Simulation summary

Q: What does HSE06+D3(BJ) give for SnO [Pmn2₁] (-1% biaxial strain in the (100) plane)?
A: The CBM effective mass is 0.29 mₑ.

Q: What does HSE06+D3 give for C₁₂H₆N₂O₂S [P2₁/c] (at 4 GPa)?
A: The CBM effective mass is 2.82 mₑ.

Task: estimate the WC result for CsIF₂ [R3̄m].
Answer: CBM effective mass 0.93 mₑ

Task: estimate the GGA-PBEsol result for GaAl₂P₂As [P3m1].
Answer: CBM effective mass 0.38 mₑ

Q: What does r²SCAN give for InVO₄-V (+2.4% biaxial strain in the (001) plane)?
A: The CBM effective mass is 2.01 mₑ.

Task: estimate the r2SCAN+D3(BJ) result for C₁₂H₆N₂O₂S₂ [P2₁/c] (at 2 GPa) (remark: doubtful).
Answer: CBM effective mass 2.28 mₑ

Task: estimate the LDA result for In₂Al₂BP₅ [Cm].
Answer: CBM effective mass 0.44 mₑ

Q: What does mBEEF give for Rb₄IrO₄ [C2/m] (remark: doubtful)?
A: The CBM effective mass is 4.17 mₑ.

Q: What does r²SCAN give for LiAlSiGeO6 [P2] (-0.5% biaxial strain in the (010) plane)?
A: The CBM effective mass is 0.52 mₑ.

Q: What does rVV10 give for C5H10CdN4O4S2 [P212121] (at 6 GPa) (remark: doubtful: two programs disagree under rVV10)?
A: The CBM effective mass is 4.01 mₑ.

Task: estimate the HSE06 result for h-WO₃ [P6/mmm] (+2% biaxial strain in the (11-20) plane, other dimensions held).
Answer: CBM effective mass 0.28 mₑ
Experiment gives unstrained WO3 (P21/c) an electron mass of 0.9 m_e (298 K, approximate value).

Q: What does AM05 give for Sr₄N₂FBr [R3̄m]?
A: The CBM effective mass is 0.32 mₑ.